We ran LAK on r2SCAN geometries on a Ga atom (bonded to 4 O; 3.16 Å from the defect) at interstitial H (charge +1; as a hydroxyl; nearest metals Ga at 2.4 Å, In at 2.6 Å, Ga at 3.1 Å, Ga at 3.2 Å and In at 3.2 Å) in non-crystalline In-Ga oxide of metal composition In:Ga = 1:2 (remark: such values missed their lab check; a learned potential made the glass; includes a lasting rearrangement of the glass) and found that its quadrupole coupling C_Q of ⁷¹Ga is 14.0 MHz.

We ran r2SCAN meta-GGA on a Ga atom (bonded to 5 O; 2.89 Å from the defect) at interstitial H (charge +1; as a hydroxyl; nearest metals Zn at 2.4 Å, Ga at 2.6 Å, In at 2.7 Å, Ga at 2.9 Å and Ga at 3.3 Å) in amorphous InGaZnO_x (In/Ga/Zn molar ratio 1/4/1) (remark: such values missed their lab check; a learned potential made the glass) and found that its quadrupole coupling C_Q of ⁷¹Ga is 16.5 MHz and its field-gradient asymmetry η is 0.14.

We ran r2SCAN meta-GGA on a Ga atom (bonded to 4 O at 1.84 to 1.89 Å) (the lower in coupling of 2 such) in non-crystalline Ga-Zn oxide of metal composition Ga:Zn = 2:1 (pristine structure from quench run 4) (remark: such values missed their lab check; a learned potential made the glass) and found that its quadrupole coupling C_Q of ⁷¹Ga is 9.9 MHz and its field-gradient asymmetry η is 0.78.

We ran HSE06 on r2SCAN geometries on a Ga atom (bonded to 4 O; 2.88 Å from the defect) at interstitial H (charge -1; as H on metal; nearest metals Ga at 1.6 Å, Ga at 1.6 Å, Ga at 2.9 Å, Ga at 3.0 Å and Ga at 3.3 Å) in amorphous Ga-Zn oxide (Ga:Zn = 5:1) (remark: such values missed their lab check; a learned potential made the glass; usually not the lowest form at this charge; the sign means little, as η is near 1) and found that its quadrupole coupling C_Q of ⁷¹Ga is 14.9 MHz.

When a Ga atom (bonded to 5 O; 3.97 Å from the defect) at an O vacancy (charge 0; the missing O was bonded to 3 In and 1 Ga; nearest metals Ga at 1.6 Å, In at 2.0 Å, In at 2.6 Å, In at 2.6 Å and In at 3.6 Å) in amorphous In-Ga-Zn oxide (In:Ga:Zn = 3:2:1) is calculated with HSE06 on r2SCAN geometries (remark: such values missed their lab check; a learned potential made the glass), the quadrupole coupling C_Q of ⁷¹Ga is -14.5 MHz.

We ran HSE06 on r2SCAN geometries on a Ga atom (bonded to 4 O at 1.86 to 1.92 Å) in amorphous Ga-Zn oxide (Ga:Zn = 1:2) (defect-free, quenched sample 4) (remark: such values missed their lab check; a learned potential made the glass) and found that its quadrupole coupling C_Q of ⁷¹Ga is 23.6 MHz.

We ran HSE06 on r2SCAN geometries on a Ga atom (bonded to 4 O; 3.81 Å from the defect) at an O vacancy with one H 3.5 Å away (charge -1; as H on metal; the missing O was bonded to 3 In and 1 Ga; the metals nearest to the vacant site are In at 1.6 Å, In at 1.8 Å, In at 2.2 Å, Zn at 3.5 Å and Ga at 3.6 Å) in InGaZnO<sub>4</sub> in the amorphous state (remark: such values missed their lab check; a learned potential made the glass; metals trap two of the electrons, and in HSE06 such forms are almost never as stable as charge +1; the sign means little, as η is near 1) and found that its quadrupole coupling C_Q of ⁷¹Ga is -15.6 MHz.

We ran HSE06 on r2SCAN geometries on a Ga atom (bonded to 4 O; 2.49 Å from the defect) at an O vacancy (charge +2; the missing O was bonded to 1 Ga and 3 Zn; nearest metals Zn at 1.8 Å, Zn at 2.1 Å, Zn at 2.3 Å, Ga at 2.5 Å and Zn at 3.2 Å) in non-crystalline Ga-Zn oxide of metal composition Ga:Zn = 1:5 (remark: such values missed their lab check; a learned potential made the glass) and found that its quadrupole coupling C_Q of ⁷¹Ga is 18.8 MHz.

When a Ga atom (with a share of the trapped electrons; neighbours O at 1.94, 1.94 and 1.96 Å; nearest metal Zn at 2.41 Å; 3.87 Å from the defect) at interstitial H (charge -1; as a hydroxyl; nearest metals Zn at 2.4 Å, Ga at 2.5 Å, Ga at 2.6 Å, Zn at 2.6 Å and Ga at 2.9 Å) in non-crystalline Ga-Zn oxide of metal composition Ga:Zn = 1:1 is calculated with r2SCAN meta-GGA (remark: such values missed their lab check; a learned potential made the glass; metals trap two of the electrons), the quadrupole coupling C_Q of ⁷¹Ga is -25.2 MHz and the field-gradient asymmetry η is 0.72.

We ran LAK on r2SCAN geometries on a Ga atom (bonded to 4 O; to 5 O without the defect; 2.19 Å from the defect) at an O vacancy with one H 3.0 Å away (charge -1; as H on metal; the missing O was bonded to 3 Ga; the metals nearest to the vacant site are Ga at 1.4 Å, Ga at 1.7 Å, Ga at 2.2 Å, Ga at 3.5 Å and Ga at 3.5 Å) in amorphous In-Ga oxide (In:Ga = 1:5) (remark: such values missed their lab check; a learned potential made the glass; metals trap two of the electrons, and in HSE06 such forms are almost never as stable as charge +1; includes a lasting rearrangement of the glass) and found that its quadrupole coupling C_Q of ⁷¹Ga is 16.5 MHz.

When a Ga atom (bonded to 5 O; 2.37 Å from the defect) at interstitial H (charge +1; as a hydroxyl; nearest metals Ga at 2.4 Å, In at 2.6 Å, Ga at 2.7 Å, In at 2.7 Å and Ga at 2.8 Å) in non-crystalline In-Ga oxide of metal composition In:Ga = 2:1 is calculated with r2SCAN meta-GGA (remark: such values missed their lab check; a learned potential made the glass), the quadrupole coupling C_Q of ⁷¹Ga is -28.9 MHz and the field-gradient asymmetry η is 0.24.

When a Ga atom (with a share of the trapped electrons; neighbours O at 2.11, 2.17 and 2.18 Å; nearest metal Ga at 3.08 Å; 3.15 Å from the defect) at interstitial H (charge -1; as a hydroxyl; nearest metals Ga at 2.5 Å, Ga at 2.6 Å, Ga at 2.9 Å, Ga at 3.2 Å and Ga at 3.2 Å) in Ga<sub>2</sub>O<sub>3</sub> in the amorphous state is calculated with r2SCAN meta-GGA (remark: such values missed their lab check; a learned potential made the glass; it may ionize in a larger cell; metals trap two of the electrons), the quadrupole coupling C_Q of ⁷¹Ga is 9.9 MHz and the field-gradient asymmetry η is 0.76.

We ran r2SCAN meta-GGA on a Ga atom (bonded to 4 O; 3.21 Å from the defect) at interstitial H (charge +1; as a hydroxyl; nearest metals Ga at 2.4 Å, Ga at 2.5 Å, Ga at 3.2 Å, Ga at 3.2 Å and In at 3.5 Å) in amorphous In-Ga-Zn oxide (In:Ga:Zn = 2:3:1) (remark: such values missed their lab check; a learned potential made the glass; includes a lasting rearrangement of the glass) and found that its quadrupole coupling C_Q of ⁷¹Ga is 24.0 MHz and its field-gradient asymmetry η is 0.39.

We ran HSE06 on r2SCAN geometries on a Ga atom (bonded to 5 O at 1.87 to 2.01 Å) in amorphous In-Ga-Zn oxide (In:Ga:Zn = 1:3:6) (defect-free, quenched sample 7) (remark: such values missed their lab check; a learned potential made the glass) and found that its quadrupole coupling C_Q of ⁷¹Ga is -8.3 MHz.

We ran LAK on r2SCAN geometries on a Ga atom (bonded to 4 O; 2.66 Å from the defect) at interstitial H (charge -1; as H on metal; nearest metals In at 1.8 Å, In at 2.1 Å, Ga at 2.7 Å, In at 3.2 Å and Ga at 3.4 Å) in non-crystalline In-Ga oxide of metal composition In:Ga = 1:1 (remark: such values missed their lab check; a learned potential made the glass; usually not the lowest form at this charge; includes a lasting rearrangement of the glass) and found that its quadrupole coupling C_Q of ⁷¹Ga is -9.9 MHz.

We ran r2SCAN meta-GGA on a Ga atom (bonded to 4 O; 2.88 Å from the defect) at interstitial H (charge -1; as a hydroxyl; nearest metals Ga at 2.2 Å, Zn at 2.4 Å, Zn at 2.5 Å, Ga at 2.5 Å and Zn at 2.6 Å) in amorphous In-Ga-Zn oxide (In:Ga:Zn = 1:2:1) (remark: such values missed their lab check; a learned potential made the glass; metals trap two of the electrons, and in HSE06 such forms are almost never as stable as charge +1; includes a lasting rearrangement of the glass) and found that its quadrupole coupling C_Q of ⁷¹Ga is 20.6 MHz and its field-gradient asymmetry η is 0.53.

When a Ga atom (bonded to 4 O; 3.61 Å from the defect) at an O vacancy (charge 0; the missing O was bonded to 1 In, 1 Ga and 2 Zn; nearest metals In at 1.5 Å, Zn at 1.8 Å, Ga at 2.0 Å, Zn at 2.5 Å and Ga at 3.6 Å) in amorphous InGaZnO_x (In/Ga/Zn molar ratio 1/3/2) is calculated with LAK on r2SCAN geometries (remark: such values missed their lab check; a learned potential made the glass), the quadrupole coupling C_Q of ⁷¹Ga is -15.1 MHz.